First-principles data

ScNbPTe2 (R3m) by optB88-vdW -> average volume per atom 24 A^3/atom
orthorhombic Ti-Ta-Al compound TiTaAl4 (No. 38) by PET-MAD-S 1.6 (machine-learned potential) -> average volume per atom 16 A^3/atom